| compound | case | functional | entropy at 298 K and 1 bar relative to the separated reactants [J/(mol K)] | total Hirshfeld charge on the first reactant's atoms [e] |
|---|---|---|---|---|
| the product complex of the gas-phase ligand exchange WOF4 + SiH2I2 → WOF3I + SiH2FI | singlet | ωB97X-D3(BJ) | -152.2 | -0.13 |